Calculated properties

Q: What does GGA-PBEsol give for neutral Ga_As (next to 1 Ga and 3 In) in As2 Ga1 In1 [P3m1, trigonal] (32-atom simulation cell, with respect to the elemental phases) (remark: doubtful)?
A: The E_f is 1.4 eV.

Task: estimate the GGA-PBE result for neutral antisite B on the Zn sublattice in Mg6Zn2BN [P4/mmm] (40-atom cell, from the pure elements) (remark: doubtful).
Answer: E_f 1.8 eV

Q: What does PBE+D3(BJ) give for neutral W_Mo (site 2 of 2) in Mo2 Nb1 S8 W1 [P3m1, trigonal] (36-atom simulation cell, with respect to the elemental phases)?
A: The E_f is 0.2 eV.

Task: estimate the PET-OMat-S+D3(BJ) (machine-learned potential) result for a neutral Ta-on-As antisite in TaAs [I41md] (36-atom cell, As-rich).
Answer: E_f 5.4 eV

Q: What does r²SCAN give for neutral Vac_S in NaCl-type BaS (in the sulfur-rich limit, using a cell of 32 atoms)?
A: The E_f is 5.0 eV.

Task: estimate the GGA-PBEsol result for neutral O_i in Mg2 S1 Se1 [R3m, rhombohedral] (32-atom simulation cell, with respect to the elemental phases).
Answer: E_f -0.8 eV

Task: estimate the GFN1-xTB (tight binding) result for a neutral Ge vacancy in Ge [I41/amd] (under +0.5% of biaxial strain in the (001) plane, 32-atom cell, from the pure elements).
Answer: E_f 0.9 eV
As measured, Ge (Fd-3m) has a vacancy formation energy of 2.01 eV (from quenched-in thermal acceptors, quenching and annealing).

Task: estimate the PBE+D3(BJ) result for a neutral N vacancy in InN [F-43m] (32-atom cell, N-rich) (remark: doubtful: it includes the strain energy of another functional's geometry).
Answer: E_f 1.4 eV